In2BSbAs2 [Imm2] by PET-OMat-S (machine-learned potential) => formation energy 0.03 eV per atom
ScNaZr2O6 [I-42m] by PBEsol => formation energy -3.13 eV per atom
YSc2Al3N6 [C2/m] by PET-OMAD-S (machine-learned potential) => formation energy -1.53 eV per atom
NaLaRu2O6 [Imm2] by optB88-vdW (remark: doubtful: it includes the strain energy of another functional's geometry) => formation energy -2.03 eV per atom
monoclinic lanthanum tantalate [P2_1/c] by AM05 (remark: doubtful: it includes the strain energy of another functional's geometry) => formation energy -3.19 eV per atom
cubic BiFeTe3 [Pm-3m] by PET-OMat-S (machine-learned potential) => formation energy 0.28 eV per atom
rhombohedral InN2Sc [R3m] by PET-OMat-S (machine-learned potential) => formation energy -0.81 eV per atom
SrFe2SiO6 [C2] by PBE+U => formation energy -2.55 eV per atom
trigonal SSeZn2 [P3m1] by PBEsol => formation energy -0.73 eV per atom
orthorhombic Hf2NbO8Ti [Cmm2] by SevenNet-l3i5 (machine-learned potential) => formation energy -3.09 eV per atom
cubic nickel orthotitanate [Fd-3m] by PBEsol => formation energy -1.72 eV per atom
hexagonal AgSi3 [P6_3/mmc] by MACE-MPA-0 (machine-learned potential) => formation energy 0.55 eV per atom